Calculated properties

crystal	symmetry	theory	ΔE$_{f}$ [eV/atom]
tetragonal Si5 Sn1	I$\bar{4}$m2	r²SCAN	0.1
rhombohedral As1 Ga5 P2 Sb2	R3m	MACE-MPA-0 (machine-learned potential)	-0.2